DFT results

| crystal | space group | method | calculated energy difference ΔE (absorption onset minus band gap) [eV] | direct absorption onset at α = 10 μm⁻¹ [eV] | direct absorption coefficient at 589 nm [per μm] | ideal solar cell efficiency η (thickness L = 0.5 μm, direct absorption) [%] |
|---|---|---|---|---|---|---|
| CsInSe2 | C2/c, monoclinic | r2SCAN+rVV10 shifted to the HSE06 gap | 0.05 | 3.43 | 0.00 | 7.4 |
| SrCaS6 | C2 | r2SCAN shifted to the HSE06 gap | 0.36 | 3.24 | 0.42 | 14.7 |